dried amorphous SiO2, with strained, exposed Si and 1.4 free OH per nm², reaction O-H* + InMe3 → O-InMe2* + CH4 (first ligand exchange), simulation box cross-sectional area: 1.45 nm2 / r2SCAN+rVV10 (remark: one patch of a glass that a learned potential made) / TS bond length of the new H-C bond: 1.49 Å / TS bond length of the new In-O bond: 2.36 Å / TS bond length of the scissile O-H bond: 1.16 Å / TS bond length of the scissile In-C bond: 2.39 Å / lower bound for the imaginary frequency ν‡ at the saddle point: 994 cm⁻¹